First-principles data

tetragonal CuAg₇ (P4/mmm); PBEsol (remark: without LO-TO splitting); ω_max(Γ) 199 cm^-1
trigonal Al₂ZnAu₂La (P3̄m1); PBEsol (remark: without LO-TO splitting); ω_max(Γ) 293 cm^-1
tetragonal IrNb₄Ti₄ (I4/mmm); SevenNet-l3i5 (machine-learned potential) (remark: without LO-TO splitting); ω_max(Γ) 212 cm^-1
CoPd5 (Cmmm); PET-OMat-S (machine-learned potential) (remark: without LO-TO splitting); ω_max(Γ) 211 cm^-1
trigonal Ni₂Co₇ (P3̄1m); PBEsol (remark: without LO-TO splitting); ω_max(Γ) 280 cm^-1
Sr2SnI6 (C2/m); rVV10 (remark: without LO-TO splitting); ω_max(Γ) 142 cm^-1
tetragonal CuKFCl₂ (I4/mcm); SevenNet-l3i5 (machine-learned potential) (remark: without LO-TO splitting); ω_max(Γ) 368 cm^-1
rhombohedral AgAu₂RhMg₄ (R3̄m); PET-MAD-S 1.6 (machine-learned potential) (remark: without LO-TO splitting); ω_max(Γ) 287 cm^-1